First-principles data

Co(CO)3(NO) adsorbed on a full inhibitor layer of (dimethylamino)trimethylsilane (bound by SiMe3(NMe2) + H* → SiC3H9* + C2H7N; 0.7 per nm²) on methylated amorphous SiO2 with 2.8 × 10¹⁴ Si-CH3/cm² and 1.4 × 10¹⁴ OH/cm² (SiOCH model) (1.45 nm² cell) was studied in HSE06-D3(BJ)//r2SCAN+rVV10 (remark: not checked against measurements; its electronic state is in doubt; one patch of a glass that a learned potential made; the slab may have a lower form), where its energy change on adsorption of the intact molecule (negative if bound) equals -0.57 eV.

Bis(cyclopentadienyl)ruthenium adsorbed on amorphous Si3N4 with 4.3 F and 4.3 NH per nm² (1.16 nm² cell) was studied in r2SCAN+rVV10 (remark: not checked against measurements; one patch of a glass that a learned potential made; the slab has a lower form), where its energy change on adsorption of the intact molecule (negative if bound) equals -0.67 eV.

Within optB88-vdW//r2SCAN+rVV10, (cyclopentadienyl)tris(dimethylamido)hafnium adsorbed on a full inhibitor layer of thiophene (bound by thiophene → C4H3S* + ½ H2; 4.7 per nm²) on clean Cu(111) surface (1.48 nm² cell) (remark: not checked against measurements) is found to have an energy change on adsorption of the intact molecule (negative if bound) of -0.83 eV.

Bis(ethylcyclopentadienyl)ruthenium adsorbed on a full inhibitor layer of butanethiol (bound by BuSH + NH2* → C4H9S* + NH3; 3.4 per nm²) on silicon (100)-(2×1) surface in which every dimer carries one NH2 group and one hydrogen atom (NH2 always on the same side of the row) (1.18 nm² cell) was studied in r2SCAN+rVV10 (remark: not checked against measurements), where its energy change on adsorption of the intact molecule (negative if bound) equals -0.69 eV.

Si(NCO)4 adsorbed on a full inhibitor layer of butanethiol (bound by BuSH → C4H9S* + ½ H2; 5.9 per nm²) on clean Mo(110) surface (1.54 nm² cell) was studied in rev-vdW-DF2//r2SCAN+rVV10 (remark: not checked against measurements; its electronic state is in doubt), where its energy change on adsorption of the intact molecule (negative if bound) equals -0.40 eV.

Tris(acetylacetonato)ruthenium adsorbed on clean Ru(0001) surface (1.57 nm² cell) was studied in RPBE//r2SCAN+rVV10 (remark: not checked against measurements; crowded by its periodic images; the adsorbed molecule has a nearly broken bond), where its energy change on adsorption of the intact molecule (negative if bound) equals 0.67 eV.

MoO2Cl2 adsorbed on a full inhibitor layer of iodoethane (bound by EtI → C2H5* + I*; 1.7 per nm²) on bare TiN(100) (1.78 nm² cell) was studied in r2SCAN+rVV10 (remark: not checked against measurements), where its energy change on adsorption of the intact molecule (negative if bound) equals -3.67 eV.

Within r2SCAN+rVV10, MoO2Cl2 adsorbed on a full inhibitor layer of acetylacetone (enol) (bound by Hacac + OH* → C5H7O2* + H2O; 2.8 per nm²), less one molecule per cell, on wurtzite CoO(0001) with 5.7 bridging OH per nm² (a model of native cobalt oxide) (1.40 nm² cell) (remark: not checked against measurements; includes a rearrangement of the surface) is found to have an energy change on adsorption of the intact molecule (negative if bound) of -3.22 eV.